DFT results

When CsBaUO4 (I4mm) is calculated with r²SCAN+U, the volume is 19.6 Å³/atom.